DFT results

HSE predicts that Ba1 In3 Mg1 in I-4m2, no. 119 (+1% (001) biaxial strain, out-of-plane dimension fixed) has a lowest optical phonon at the zone centre (negative if imaginary) of 46.06 cm⁻¹.

GGA-PBEsol gives Cd6 Mg1 S7 in R3m, no. 160 (remark: without LO-TO splitting) a highest zone-center phonon frequency of 369 cm-1.

vdW-DF3-opt1 predicts that In2 Pd3 S2 in R-3m, no. 166 has a density of states within about 0.2 eV of the Fermi level of 0.430 states/eV per atom.

r²SCAN gives α-calcium fluoride (uniaxial strain ε = -2.25% along [111]) an energy relative to the unstrained cell of 2.376 meV/atom and a uniaxial stress, positive in tension of -2.277 GPa.

r²SCAN gives L21 TaCo$_{2}$Al (-1.5% biaxial strain parallel to (001)) a lowest optical phonon at the zone centre (negative if imaginary) of 205.5 cm⁻¹.

GGA-PBEsol predicts that Co1 La1 Y1 in Immm, no. 71 has a lowest optical phonon at the zone centre (negative if imaginary) of 56.37 cm⁻¹.

LDA predicts that Br1 Cl1 Cs2 I2 Mg1 in Immm, no. 71 (remark: doubtful) has a hole mass (harmonic mean over directions) of 0.877 m_e.

r²SCAN predicts that Nb3VC2Si2 in Pm has a mean distance from the Nb site to its 3 nearest neighbours of 2.187 Å.

GGA-PBEsol predicts that In2BiSe in R-3m (on the lattice of In2BiTe) has a mean distance to the nearest neighbour of 3.055 Å and a mean distance from the Se site to its 6 nearest neighbours of 3.019 Å.

vdW-DF-cx gives sulphuryl chloride in Fdd2, no. 43 (at 2 GPa) (remark: without LO-TO splitting) a highest zone-center phonon frequency of 1331 cm-1.

PET-MAD-S 1.6 (machine-learned potential) gives Ag4 Au1 Sn1 in C2, no. 5 (-3.6% [001] uniaxial strain, lateral dimensions fixed) a lowest optical phonon at the zone centre (negative if imaginary) of 65.14 cm⁻¹.

HISS+SOC gives As1 Bi1 P1 Sb1 Ti4 in P2/m, no. 10 (+3% (001) biaxial strain, out-of-plane dimension fixed) a calculated band gap of 0.00 eV.

BEEF-vdW gives Pt2 Si2 Y1 in I4/mmm, no. 139 a volume of 17.4 Å³/atom.

PET-MAD-S 1.6 (machine-learned potential) gives Al2 As4 Ca3 in C2/c, no. 15 (-2.4% biaxial strain parallel to (010)) a lowest optical phonon at the zone centre (negative if imaginary) of 87.31 cm⁻¹.

r²SCAN gives BaMgGa3 in I-4m2 a resistivity times mean free path, ρλ (along c) of 26.14 10⁻¹⁶ Ω m².

r²SCAN predicts that barium peroxide in Cmcm, no. 63 has a calculated band gap of 2.98 eV.

HSE predicts that Pd1 Pt1 Te2 in C2/m, no. 12 has a calculated band gap of 0.00 eV.

HISS predicts that N1 Ti1 Zr1 in Cmmm, no. 65 has a volume of 13.9 Å³/atom.

GGA-PBEsol gives As2 Ba1 Na4 in R-3m, no. 166 (remark: doubtful) a static dielectric constant of 23.3.

HSE predicts that Ir1 Ni1 Si4 in R-3m, no. 166 has a density of states within about 0.2 eV of the Fermi level of 0.155 states/eV per atom.

HSE predicts that As1 Rb1 Te2 in R3m, no. 160 has a calculated band gap of 1.18 eV.

GGA-PBEsol predicts that Ba3 Hf2 O7 in I4/mmm, no. 139 (+0.75% biaxial strain parallel to (100)) has an energy relative to the unstrained cell of 1.575 meV/atom and a mean in-plane stress, positive in tension of 2.128 GPa.

r²SCAN predicts that Be1 Hg4 S1 Te4 in Imm2, no. 44 has a density of 7.360 g/cm³, a mean distance to the nearest neighbour of 2.673 Å, a lattice constant a of 4.352 Å, a lattice constant b of 4.409 Å, a lattice constant c of 31.84 Å and a mean distance from the Be site to its 4 nearest neighbours of 2.436 Å.

SCAN+rVV10 gives V6PtNi in Pm-3 a formation energy of -0.43 eV/atom.